Calculated properties

WC gives a neutral Li-site vacancy (VLi) in tavorite-type FeLiSO$_{4}$F (supercell of 32 atoms) (remark: doubtful) a net μ$_{spin}$ per cell of 0.055 Bohr magnetons and a maximum atom-resolved spin moment of 3.722 Bohr magnetons. MS0 predicts that a Cd-on-Lu substitution (CdLu) in beta-Lu$_{2}$Si$_{2}$O$_{7}$ (1-in-6 replacement) has a net μ$_{spin}$ per cell of 1 Bohr magnetons and a maximum atom-resolved spin moment of 0.191 Bohr magnetons. TASK gives a neutral K-site vacancy (VK) in KC$_{2}$N$_{2}$I (space group C2/m, monoclinic) (supercell of 24 atoms) a net μ$_{spin}$ per cell of 1 Bohr magnetons and a maximum atom-resolved spin moment of 0.177 Bohr magnetons. WC predicts that a neutral Te-site vacancy (VTe) (8-fold site) in MnK$_{6}$Te$_{4}$ (space group P6$_{3}$mc, hexagonal) (supercell of 44 atoms) has a net μ$_{spin}$ per cell of 20 Bohr magnetons and a maximum atom-resolved spin moment of 4.377 Bohr magnetons. HSE12 predicts that neutral S on the Se site (S$_{\mathrm{Se}}$) (site 7 of 7) in Pt$_{2}$V$_{2}$SSe$_{7}$ (space group Pm, monoclinic) (supercell of 24 atoms) has a net μ$_{spin}$ per cell of 4 Bohr magnetons and a maximum atom-resolved spin moment of 1.361 Bohr magnetons. Hartree-Fock gives a Pb-on-Li substitution (PbLi) in MgLiN (space group F$\bar{4}$3m, cubic) (1-in-16 replacement) (remark: doubtful) a net μ$_{spin}$ per cell of 0.000 Bohr magnetons and a maximum atom-resolved spin moment of 0.000 Bohr magnetons. r2SCAN+D3(BJ)-ATM predicts that a Cd-on-Cu substitution (CdCu) in CuRbO (space group I4/mmm, tetragonal) (1-in-12 replacement) has a net μ$_{spin}$ per cell of 1 Bohr magnetons and a maximum atom-resolved spin moment of 0.129 Bohr magnetons. HSE06 hybrid DFT gives a Zn-on-Cu substitution (ZnCu) (site 2 of 3) in Al$_{6}$Cu$_{3}$NiCo$_{2}$ (space group Cm, monoclinic) (1-in-9 replacement) (remark: doubtful) a net μ$_{spin}$ per cell of 7.123 Bohr magnetons. DFT-LDA predicts that Ga substituting for N in CuBC4N4 (space group P-43m) (1 in 16) has a net μ$_{spin}$ per cell of 2 Bohr magnetons and a maximum atom-resolved spin moment of 1.601 Bohr magnetons. PBEsol+SOC predicts that an Au-on-Mg substitution (AuMg) in MgCa$_{3}$O$_{4}$ (space group Pmmm, orthorhombic) (1-in-4 replacement) has a net μ$_{spin}$ per cell of 0.987 Bohr magnetons, a maximum atom-resolved spin moment of 0.438 Bohr magnetons and a maximum absolute site-resolved orbital moment m$_{orb}$ of 0.298 Bohr magnetons. OFR2 predicts that neutral Li on the Ti site (LiTi) (6-fold site) in Ti$_{2}$FeLiO$_{6}$ (space group R3, rhombohedral) (supercell of 40 atoms) (remark: not the ground state) has a net μ$_{spin}$ per cell of 17 Bohr magnetons and a maximum atom-resolved spin moment of 3.701 Bohr magnetons. DFT (PBEsol) predicts that a neutral As-site vacancy (VAs) in CaKAs (space group P4/nmm, tetragonal) (supercell of 24 atoms) has a net μ$_{spin}$ per cell of 1 Bohr magnetons and a maximum atom-resolved spin moment of 0.043 Bohr magnetons. DFT (PBEsol) gives Te substituting for Br in a sheet of CuC2NH2Br (16.7% Te) a net μ$_{spin}$ per cell of 1 Bohr magnetons and a maximum atom-resolved spin moment of 0.193 Bohr magnetons. DFT (PBEsol) predicts that an As-on-Te substitution (AsTe) (6-fold site) in SnRb$_{2}$Te$_{5}$ (space group Fmmm, orthorhombic) (1-in-20 replacement) has a net μ$_{spin}$ per cell of 1 Bohr magnetons and a maximum atom-resolved spin moment of 0.285 Bohr magnetons. r2SCAN+D3(BJ) gives Si substituting for As in wurtzite InAs (space group P63mc) (6.25% Si) (remark: doubtful) a net μ$_{spin}$ per cell of 0.250 Bohr magnetons and a maximum atom-resolved spin moment of 0.029 Bohr magnetons. BEEF-vdW predicts that a Se-on-vanadium substitution (Se$_{\mathrm{V}}$) in VYO$_{4}$ (space group I4$_{1}$/amd, tetragonal) (1-in-6 replacement) has a net μ$_{spin}$ per cell of 1.001 Bohr magnetons and a maximum atom-resolved spin moment of 0.163 Bohr magnetons. rMS-RPBEl gives a Sc-on-Ti substitution (ScTi) in Sn$_{2}$TiS$_{2}$Se$_{4}$ (space group P$\bar{3}$m1, trigonal) (1-in-4 replacement) (remark: doubtful: the moment doesn't fit the electron count, so bands are partly filled on this k-mesh) a net μ$_{spin}$ per cell of 0.556 Bohr magnetons and a maximum atom-resolved spin moment of 0.049 Bohr magnetons. DFT (PBEsol) gives a P-on-O substitution (PO) (6-fold site) in Ga$_{2}$Ca$_{2}$O$_{5}$ (space group Ima2, orthorhombic) (1-in-20 replacement) a net μ$_{spin}$ per cell of 1 Bohr magnetons and a maximum atom-resolved spin moment of 0.335 Bohr magnetons. MS-PBEl predicts that a Cu-on-Si substitution (CuSi) (site 2 of 2) in kyanite (Al$_{2}$SiO$_{5}$) (1-in-8 replacement) has a net μ$_{spin}$ per cell of 3 Bohr magnetons and a maximum atom-resolved spin moment of 1.079 Bohr magnetons. DD-r2SCANH predicts that a Cu-on-Mg substitution (CuMg) (5-fold site) in Mg$_{3}$BN$_{3}$ (space group P4/mmm, tetragonal) (1-in-24 replacement) (remark: doubtful) has a net μ$_{spin}$ per cell of 1 Bohr magnetons. mBEEF gives neutral Cr on the Al site (CrAl) in AlCrTi$_{4}$N$_{2}$ (space group P$\bar{6}$m2, hexagonal) (supercell of 32 atoms) (remark: doubtful) a net μ$_{spin}$ per cell of 13.42 Bohr magnetons. r2SCAN meta-GGA predicts that a neutral F-site vacancy (VF) in CrSrF$_{4}$ (space group I4/mcm, tetragonal) (supercell of 24 atoms) has a net μ$_{spin}$ per cell of 17 Bohr magnetons and a maximum atom-resolved spin moment of 3.502 Bohr magnetons. DFT (PBEsol) gives a vanadium-on-Gd substitution (site 2 of 2) in cubic Gd$_{2}$O$_{3}$ (1-in-16 replacement) a net μ$_{spin}$ per cell of 107 Bohr magnetons and a maximum atom-resolved spin moment of 6.779 Bohr magnetons. r2SCAN+D3(BJ)-ATM gives a P-on-O substitution (PO) (site 4 of 6) in NbAlO$_{4}$ (space group P2, monoclinic) (1-in-24 replacement) a net μ$_{spin}$ per cell of 1 Bohr magnetons.